First-principles data

[r2SCAN+rVV10 with HSE06 band edges] TiN(001) on Y2SiO5(001) (X2 oxyorthosilicate structure): n-type SBH = 2.25 eV
[r2SCAN+rVV10 with HSE06 band edges] monoclinic NbAs2(20-1) on top of monoclinic B4C(010) (remark: this method failed a lab check: a barrier's change between two metals on one substrate): n-type SBH = 2.10 eV, p-type SBH = 1.68 eV
[r2SCAN+rVV10 with HSE06 band edges] 1L-WSSe (Se side down) in contact with Ta(100) (remark: this method failed a lab check: a barrier's change between two contacts, against spectra): n-type SBH = 0.687 eV, p-type SBH = 1.243 eV
[r2SCAN+rVV10 with HSE06 band edges] Sn(100) coating on scheelite-structured HfGeO4(001): n-type SBH = 1.47 eV